Computed values

## C12H14Cl4N4O2Pt [#2], at 3 GPa
HSE06+D3(BJ) results
calculated band gap: 2.75 eV

## Al4RhIr2 [#166]
DFT (LDA) results
remark: doubtful: it includes the strain energy of another functional's geometry
energy of formation: -0.90 eV/atom

## Ag13In3 [Amm2], +2% uniaxial strain along [100], other dimensions held
DFT-HSE06 results
density of states within about 0.4 eV of the Fermi level: 0.260 states/eV per atom
energy relative to the unstrained cell: 2.444 meV/atom
uniaxial stress, positive in tension: 1.800 GPa

## CI3F [Pnma], at 4.5 GPa
PBE0 results
calculated smallest direct gap: 3.392 eV